Simulation summary

When a free-standing (101) film of 6 cation layers cut from tetragonal (P42/nmc) HfO2 (indexed on a 3.6 × 3.6 × 5.2 Å cell, bare, doped with 1 N for O and 1 F for O per 45 Å² cell, dopants in the outermost cation layer) is calculated with PBEsol on r²SCAN+rVV10 geometries (remark: the same calculation in r2SCAN+rVV10 missed its lab check; the doped film is only metastable; the doped film is only metastable with the dopants in the middle), the segregation energy from the film's middle (negative if favorable) is -0.953 eV per N.